Computed values

## MgCl2/Bi2Te3 van der Waals heterostructure
HSE06 with r2SCAN's spin-orbit shift results
theoretical upper sheet's gap: 7.44 eV

## CH on Bi2Te2Se
HSE06 with r2SCAN's spin-orbit shift results
theoretical upper sheet's gap: 4.32 eV

## HfNI/Bi2Te3 van der Waals heterostructure
HSE06 with r2SCAN's spin-orbit shift results
theoretical upper sheet's gap: 1.37 eV

## In2Se3-oct on BiTeCl
HSE06 with r2SCAN's spin-orbit shift results
theoretical upper sheet's gap: 1.50 eV

## SnSb2Te4/Bi2Te3 van der Waals heterostructure
HSE06 with r2SCAN's spin-orbit shift results
remark: unreliable, as it has next to no gap
theoretical upper sheet's gap: 0.585 eV

## BiTeBr/Bi2Se3 van der Waals heterostructure
HSE06 with r2SCAN's spin-orbit shift results
theoretical upper sheet's gap: 1.41 eV

## ZrNI/GeBi2Te4 van der Waals heterostructure
HSE06 with r2SCAN's spin-orbit shift results
theoretical upper sheet's gap: 1.17 eV

## BiClTe/Bi2Te3 van der Waals heterostructure
HSE06 with r2SCAN's spin-orbit shift results
theoretical upper sheet's gap: 1.54 eV

## BN on Bi2Te2Se
HSE06 with r2SCAN's spin-orbit shift results
theoretical upper sheet's gap: 5.65 eV

## MoS2/Bi2Te2Se van der Waals heterostructure
HSE06 with r2SCAN's spin-orbit shift results
theoretical upper sheet's gap: 2.07 eV

## MoSTe/Bi2Te3 van der Waals heterostructure
HSE06 with r2SCAN's spin-orbit shift results
remark: unreliable, as it has next to no gap
theoretical upper sheet's gap: 1.49 eV

## MoTe2/PbBi2Te4 van der Waals heterostructure
HSE06 with r2SCAN's spin-orbit shift results
remark: unreliable, as it has next to no gap
theoretical upper sheet's gap: 1.37 eV